low-density a-InGaZnO₄ model with ρ = 5.53 g·cm⁻³, O atom (bonded to 2 Ga and 1 Zn; 3.33 Å from the defect) at an O vacancy holding one H (charge -1; as H on metal; the missing O was bonded to 1 Ga and 3 Zn; nearest metals Zn at 2.0 Å, Ga at 2.2 Å, Zn at 2.5 Å, Zn at 2.5 Å and Zn at 2.7 Å); LAK on r²SCAN geometries (remark: such values missed their lab check; a learned potential made the glass; it may ionize in a larger cell; metals trap two of the electrons, and in HSE06 such forms are almost never as stable as charge +1); ¹⁷O quadrupole coupling C_Q (eQV_zz/h) 5.17 MHz